Simulation summary

Crystal & Symmetry & Functional & Electronic DOS in a window of about ±0.2 eV centered on the Fermi energy [states/eV per atom] & Average electron speed at the Fermi level [10⁵ m/s] & Isotropically averaged Drude plasma energy [eV] & Unscreened plasma energy in the basal plane [eV] & Intraband plasma frequency ωp (E ∥ c) [eV] & Directionally averaged resistivity–mean free path product [10⁻¹⁶ Ω m²] \\
\hline
tetragonal AgNiRu2 & P4mm & PBE & 1.154 & 3.174 & 5.574 & 6.149 & 4.195 & 6.783 \\